{"formula": "TiCo", "sg": "Pm3̄m, #221", "xc": "PBEsol", "remark": "doubtful", "spin polarisation near the Fermi level [%]": 10.46}
{"formula": "HfZr₂TiN₄", "sg": "Pmm2, #25", "case": "neutral vacancy on the Zr sublattice (site 2 of 2), 32-atom supercell", "xc": "r2SCAN", "density of states within about 0.4 eV of the Fermi level [states/eV per atom]": 0.341}
{"formula": "InGa₅Al₂As₈", "sg": "Pm, #6", "xc": "PBEsol", "density [g/cm³]": 4.956, "mean distance to the nearest neighbour [Å]": 2.461, "lattice constant a [Å]": 6.976, "lattice constant b [Å]": 4.036, "lattice constant c [Å]": 13.29, "β of the conventional cell [°]": 90.04}
{"formula": "MgZnPI(112̄0) surface", "sg": "P3m1, #156", "case": "8.5 Å thin film", "xc": "PBE", "electron affinity [eV]": 3.9}
{"formula": "ordered Hf₀.₇₅Zr₀.₂₅N", "sg": "I4/mmm, #139", "case": "C on the N site (next to 5 Hf and 1 Zr), 12.5% C substitution", "xc": "PBE", "density of states within about 0.4 eV of the Fermi level [states/eV per atom]": 0.282}
{"formula": "ordered SnS₀.₅Se₀.₅(112̄0) surface", "sg": "R3̄m, #166", "case": "8.3 Å thin film", "xc": "PBEsol", "theoretical smallest direct gap [eV]": 0.815}
{"formula": "NiAs-type nickel(II) telluride(112̄0) surface", "case": "4.0 Å thin film", "xc": "PBE", "remark": "doubtful: it includes the strain energy of another functional's geometry", "surface energy [J/m²]": 0.3}
{"formula": "WIrO₄(010) surface", "sg": "Cmmm, #65", "case": "10.1 Å thin film", "xc": "PBE", "mean distance to the nearest neighbour [Å]": 1.976, "distance between the film's outermost nuclei [Å]": 9.202, "shortest distance between two atoms [Å]": 1.930}